Within r²SCAN+rVV10, MgXe2 (P4/nmm) is found to have an absorption of a small sphere in water (400 to 700 nm) of 35 μm²/μm³ and an absorption of a small sphere in water (700 to 1350 nm) of 15 μm²/μm³. Within DFT-r2SCAN, Rb₄Y₃InO₈ (R-3m, rhombohedral) is found to have a volume of 16.7 Å³/atom.